Crystal & Space group & System & Method & Remark & Result \\
\hline
(01-12)-oriented Co2Al surface & P-3m1, #164 & - & r2SCAN & - & surface energy σ 2.22 J/m² \\
hexagonal GST-147 & - & Al_i & a hydrogen-like model (on r2SCAN+rVV10's band mass) & a hydrogen-like estimate & donor CTL below the CB minimum 0.00 eV \\
cubic BaSnO3 & Pm-3m & - & DD-RSH-CAM with spin-orbit coupling & - & calculated bandgap difference (lowest direct − fundamental, DD-RSH-CAM) 0.33 eV \\
(10-11)-oriented BaAl2Ge2 surface & P-3m1, #164 & - & r2SCAN & - & surface energy σ 0.49 J/m² \\
titanium nitride fluoride & Pmmn, #59 & - & optB86b-vdW & - & magnetization M 0.00 μ_B/atom \\
strontium cerate & R-3, #148 & - & G₀W₀@r2SCAN & - & calculated difference between the direct and fundamental G0W0 band gaps without excitonic effects 0.03 eV \\
NaMnGe2O6 & C2/c, #15 & - & r2SCAN+U & - & cell volume per atom 11.6 Å^3/atom \\
lithium orthoantimonate & P2/c, #13 & - & HSE06 & - & calculated smallest valence-to-conduction band separation at the same k-point 5.25 eV \\
Cu16FeGa15Se24S8 & P1, #1 & - & r2SCAN & - & maximum local magnetic moment 3.48 Bohr magnetons; volume magnetization μ_0M 0.00 T; energy of the lowest non-ferromagnetic order relative to the ferromagnetic state -3 meV per magnetic atom \\
Zn2TeSe & R3m & neutral Zn vacancy, Zn-rich & r2SCAN+rVV10 & - & E_form 2.32 eV \\
Sr4MnTi3O12 & Im-3m, #229 & - & r2SCAN & - & B_0 190 GPa \\
Sr3CaSn4O12 & Pm & - & HSE06 & - & magnetization M 0.00 μ_B/atom \\